{"compound": "Ba₃PtO₄", "space_group": "#139", "system": "+1% biaxial strain in the (001) plane, other dimensions held", "method": "LDA", "calculated band gap [eV]": 1.74}
{"compound": "LiBeN", "space_group": "#14", "method": "MGGAC", "calculated band gap [eV]": 3.54}
{"compound": "SrCu₂", "space_group": "#227", "system": "on the lattice of SrPt2", "method": "HSE06", "calculated band gap [eV]": 0.00}
{"compound": "CaO₂", "space_group": "#15", "system": "-4.5% biaxial strain in the (001) plane, other dimensions held", "method": "HSE06", "calculated band gap [eV]": 5.33}